orthorhombic Ir3NiY4 [Pmmm, orthorhombic] by r2SCAN → ε′(633 nm) -6.8, imaginary permittivity ε″ at 633 nm 11
BaSn5 [P6/mmm] by r2SCAN → ε′(633 nm) -11, imaginary permittivity ε″ at 633 nm 17
orthorhombic Al5Cu6Zn [Immm, orthorhombic] by r2SCAN → ε′(633 nm) -13, imaginary permittivity ε″ at 633 nm 39
hexagonal Cu2LaNi3 [P6/mmm, hexagonal] by r2SCAN → ε′(633 nm) -5.3, imaginary permittivity ε″ at 633 nm 20
perovskite F3RbYb by r2SCAN → ε′(633 nm) 2.0, imaginary permittivity ε″ at 633 nm 0.12
orthorhombic B2HfTa [Amm2, orthorhombic] by r2SCAN → ε′(633 nm) 7.1, imaginary permittivity ε″ at 633 nm 18
hexagonal GaNi2Zr [P63/mmc, hexagonal] by r2SCAN → ε′(633 nm) 7.0, imaginary permittivity ε″ at 633 nm 12
monoclinic CuGa3Yb [C2/m, monoclinic] by r2SCAN → ε′(633 nm) -0.84, imaginary permittivity ε″ at 633 nm 22